Simulation summary

Crystal & Symmetry & Functional & Result \\
\hline
Mg3Zr5 & Pmm2 & r²SCAN & unscreened free-carrier plasma energy ħω_p 2.11 eV; minimum principal-axis bare plasma energy ħω_p,min 1.30 eV; lowest plasmon energy 14.72 eV; localised surface plasmon Q factor (−ε_1/ε_2) for 633 nm light 0.29; solar absorptance of an opaque sample 37 %; VLT (10 nm film) 21 % \\
monoclinic PdBiAs2 & C2/m & r²SCAN & unscreened free-carrier plasma energy ħω_p 6.01 eV; minimum principal-axis bare plasma energy ħω_p,min 4.95 eV; lowest plasmon energy 17.15 eV; localised surface plasmon Q factor (−ε_1/ε_2) for 633 nm light 0.14; solar absorptance of an opaque sample 37 %; VLT (10 nm film) 21 % \\
trigonal Sc2Rh12Si7 & P-3 & r²SCAN & unscreened free-carrier plasma energy ħω_p 2.42 eV; minimum principal-axis bare plasma energy ħω_p,min 2.18 eV; lowest plasmon energy 20.60 eV; localised surface plasmon Q factor (−ε_1/ε_2) for 633 nm light 0.08; solar absorptance of an opaque sample 40 %; VLT (10 nm film) 21 % \\
orthorhombic Y2Cu2Ge3 & Cmcm & r²SCAN & unscreened free-carrier plasma energy ħω_p 2.92 eV; minimum principal-axis bare plasma energy ħω_p,min 1.95 eV; lowest plasmon energy 15.60 eV; solar absorptance of an opaque sample 48 %; VLT (10 nm film) 21 %; hyperbolic bandwidth 0.00 eV \\
Tm3Cu4Si4 & Immm & r²SCAN & unscreened free-carrier plasma energy ħω_p 3.24 eV; minimum principal-axis bare plasma energy ħω_p,min 2.50 eV; lowest plasmon energy 16.37 eV; solar absorptance of an opaque sample 51 %; VLT (10 nm film) 25 %; hyperbolic bandwidth 0.00 eV \\
orthorhombic Sc2SbO & Pmmn & r²SCAN & unscreened free-carrier plasma energy ħω_p 3.39 eV; minimum principal-axis bare plasma energy ħω_p,min 0.88 eV; lowest plasmon energy 13.97 eV; solar absorptance of an opaque sample 57 %; VLT (10 nm film) 40 %; hyperbolic bandwidth 0.43 eV \\
orthorhombic Ca2Rh5B4 & Fmmm & r²SCAN & unscreened free-carrier plasma energy ħω_p 3.49 eV; minimum principal-axis bare plasma energy ħω_p,min 3.27 eV; lowest plasmon energy 14.63 eV; localised surface plasmon Q factor (−ε_1/ε_2) for 633 nm light 0.08; solar absorptance of an opaque sample 48 %; VLT (10 nm film) 28 % \\
HfTiFe & Imma & r²SCAN & unscreened free-carrier plasma energy ħω_p 2.86 eV; minimum principal-axis bare plasma energy ħω_p,min 2.35 eV; lowest plasmon energy 8.72 eV; solar absorptance of an opaque sample 40 %; VLT (10 nm film) 17 %; hyperbolic bandwidth 0.00 eV \\
hexagonal Zr6RuGe2 & P-62m & r²SCAN & unscreened free-carrier plasma energy ħω_p 3.14 eV; minimum principal-axis bare plasma energy ħω_p,min 2.60 eV; lowest plasmon energy 17.50 eV; localised surface plasmon Q factor (−ε_1/ε_2) for 633 nm light 0.07; solar absorptance of an opaque sample 41 %; VLT (10 nm film) 24 % \\
tetragonal Mg3Ir5Si2 & P4/mbm & r²SCAN & unscreened free-carrier plasma energy ħω_p 3.90 eV; minimum principal-axis bare plasma energy ħω_p,min 3.07 eV; lowest plasmon energy 20.61 eV; localised surface plasmon Q factor (−ε_1/ε_2) for 633 nm light 0.08; solar absorptance of an opaque sample 41 %; VLT (10 nm film) 33 % \\
hexagonal Ti2SiN & P63/mmc & r²SCAN & unscreened free-carrier plasma energy ħω_p 4.94 eV; minimum principal-axis bare plasma energy ħω_p,min 2.64 eV; lowest plasmon energy 16.32 eV; solar absorptance of an opaque sample 42 %; VLT (10 nm film) 22 %; hyperbolic bandwidth 0.00 eV \\
tetragonal CaZrIr4Si4 & P4/mmm & r²SCAN & unscreened free-carrier plasma energy ħω_p 3.39 eV; lowest plasmon energy 21.13 eV; solar absorptance of an opaque sample 48 %; VLT (10 nm film) 29 %; hyperbolic bandwidth 0.00 eV; ⟨ε_2^inter⟩ (800–2500 nm) 30 \\
tetragonal LaY3Cu4 & P4/mmm & r²SCAN & unscreened free-carrier plasma energy ħω_p 4.75 eV; lowest plasmon energy 11.95 eV; localised surface plasmon Q factor (−ε_1/ε_2) for 633 nm light 0.33; solar absorptance of an opaque sample 40 %; VLT (10 nm film) 44 %; hyperbolic bandwidth 0.00 eV \\
TmIrSn & P-62m & r²SCAN & unscreened free-carrier plasma energy ħω_p 3.72 eV; minimum principal-axis bare plasma energy ħω_p,min 2.97 eV; lowest plasmon energy 15.95 eV; solar absorptance of an opaque sample 51 %; VLT (10 nm film) 32 %; hyperbolic bandwidth 0.00 eV \\
tetragonal Ca2Rh4GaGe3 & P-4m2 & r²SCAN & unscreened free-carrier plasma energy ħω_p 4.16 eV; minimum principal-axis bare plasma energy ħω_p,min 3.32 eV; lowest plasmon energy 13.93 eV; localised surface plasmon Q factor (−ε_1/ε_2) for 633 nm light 0.48; solar absorptance of an opaque sample 37 %; VLT (10 nm film) 32 % \\
hexagonal PtAgZn6 & P-6m2 & r²SCAN & unscreened free-carrier plasma energy ħω_p 7.94 eV; minimum principal-axis bare plasma energy ħω_p,min 7.73 eV; lowest plasmon energy 13.21 eV; localised surface plasmon Q factor (−ε_1/ε_2) for 633 nm light 1.8; solar absorptance of an opaque sample 23 %; VLT (10 nm film) 40 % \\
rhombohedral LaSc2MgCu4 & R-3m & r²SCAN & unscreened free-carrier plasma energy ħω_p 3.25 eV; minimum principal-axis bare plasma energy ħω_p,min 3.18 eV; lowest plasmon energy 12.19 eV; localised surface plasmon Q factor (−ε_1/ε_2) for 633 nm light 0.56; solar absorptance of an opaque sample 38 %; VLT (10 nm film) 38 % \\
hexagonal Tb12Re5C15 & P-62m & r²SCAN & unscreened free-carrier plasma energy ħω_p 1.39 eV; lowest plasmon energy 17.04 eV; solar absorptance of an opaque sample 57 %; VLT (10 nm film) 31 %; hyperbolic bandwidth 0.00 eV; ⟨ε_2^inter⟩ (800–2500 nm) 13 \\
tetragonal Hf3Rh4Zn & P4/mmm & r²SCAN & unscreened free-carrier plasma energy ħω_p 4.73 eV; minimum principal-axis bare plasma energy ħω_p,min 3.13 eV; lowest plasmon energy 13.01 eV; solar absorptance of an opaque sample 47 %; VLT (10 nm film) 39 %; hyperbolic bandwidth 0.00 eV \\
cubic EuPtGe & P213 & r²SCAN & unscreened free-carrier plasma energy ħω_p 2.23 eV; lowest plasmon energy 12.79 eV; solar absorptance of an opaque sample 49 %; VLT (10 nm film) 27 %; ⟨ε_2^inter⟩ (800–2500 nm) 28 \\
orthorhombic Ca4IrGa3 & Pmm2 & r²SCAN & unscreened free-carrier plasma energy ħω_p 3.43 eV; minimum principal-axis bare plasma energy ħω_p,min 2.24 eV; lowest plasmon energy 11.30 eV; localised surface plasmon Q factor (−ε_1/ε_2) for 633 nm light 0.16; solar absorptance of an opaque sample 44 %; VLT (10 nm film) 35 % \\
hexagonal FeOs2Be3 & P63/mmc & r²SCAN & unscreened free-carrier plasma energy ħω_p 3.46 eV; lowest plasmon energy 23.11 eV; localised surface plasmon Q factor (−ε_1/ε_2) for 633 nm light 0.36; solar absorptance of an opaque sample 34 %; VLT (10 nm film) 19 %; hyperbolic bandwidth 0.00 eV \\
monoclinic HfAu6Zn & C2/m & r²SCAN & unscreened free-carrier plasma energy ħω_p 4.37 eV; minimum principal-axis bare plasma energy ħω_p,min 3.45 eV; localised surface plasmon Q factor (−ε_1/ε_2) for 633 nm light 0.23; solar absorptance of an opaque sample 38 %; VLT (10 nm film) 21 %; hyperbolic bandwidth 0.00 eV \\
Ba2InGa3 & Cm & r²SCAN & unscreened free-carrier plasma energy ħω_p 2.25 eV; minimum principal-axis bare plasma energy ħω_p,min 1.82 eV; lowest plasmon energy 11.00 eV; solar absorptance of an opaque sample 43 %; VLT (10 nm film) 15 %; hyperbolic bandwidth 0.00 eV \\
tetragonal ZrTiAu2Ge4 & P4mm & r²SCAN & unscreened free-carrier plasma energy ħω_p 3.89 eV; minimum principal-axis bare plasma energy ħω_p,min 3.56 eV; lowest plasmon energy 15.89 eV; localised surface plasmon Q factor (−ε_1/ε_2) for 633 nm light 0.02; solar absorptance of an opaque sample 38 %; VLT (10 nm film) 16 % \\
orthorhombic Y3Au4Al2 & Amm2 & r²SCAN & unscreened free-carrier plasma energy ħω_p 3.90 eV; minimum principal-axis bare plasma energy ħω_p,min 2.92 eV; lowest plasmon energy 12.60 eV; localised surface plasmon Q factor (−ε_1/ε_2) for 633 nm light 0.13; solar absorptance of an opaque sample 41 %; VLT (10 nm film) 27 % \\
Sc6SiAs2Te3 & C2/m & r²SCAN & unscreened free-carrier plasma energy ħω_p 3.45 eV; minimum principal-axis bare plasma energy ħω_p,min 2.60 eV; lowest plasmon energy 16.75 eV; solar absorptance of an opaque sample 61 %; VLT (10 nm film) 39 %; hyperbolic bandwidth 0.16 eV \\
trigonal Ti4CSb2N & P-3m1 & r²SCAN & unscreened free-carrier plasma energy ħω_p 4.41 eV; minimum principal-axis bare plasma energy ħω_p,min 3.37 eV; lowest plasmon energy 16.73 eV; localised surface plasmon Q factor (−ε_1/ε_2) for 633 nm light 0.19; solar absorptance of an opaque sample 42 %; VLT (10 nm film) 29 % \\
tetragonal AgSe3 & I4/mmm & r²SCAN & unscreened free-carrier plasma energy ħω_p 7.88 eV; minimum principal-axis bare plasma energy ħω_p,min 7.70 eV; lowest plasmon energy 3.68 eV; width of the transparent region above the plasmon frequency 0.00 eV; localised surface plasmon Q factor (−ε_1/ε_2) for 633 nm light 5.4; solar absorptance of an opaque sample 9 % \\
monoclinic Mg2IrGe2 & C2/m & r²SCAN & unscreened free-carrier plasma energy ħω_p 4.90 eV; minimum principal-axis bare plasma energy ħω_p,min 3.61 eV; lowest plasmon energy 17.20 eV; localised surface plasmon Q factor (−ε_1/ε_2) for 633 nm light 0.12; solar absorptance of an opaque sample 42 %; VLT (10 nm film) 32 % \\
NbNi2Ir & Pmmn & r²SCAN & unscreened free-carrier plasma energy ħω_p 2.48 eV; minimum principal-axis bare plasma energy ħω_p,min 2.43 eV; lowest plasmon energy 15.06 eV; solar absorptance of an opaque sample 38 %; VLT (10 nm film) 11 %; hyperbolic bandwidth 0.00 eV \\
cubic Pd7Sn & Fm-3m & r²SCAN & unscreened free-carrier plasma energy ħω_p 3.59 eV; localised surface plasmon Q factor (−ε_1/ε_2) for 633 nm light 0.59; solar absorptance of an opaque sample 32 %; VLT (10 nm film) 26 %; ⟨ε_2^inter⟩ (800–2500 nm) 63 \\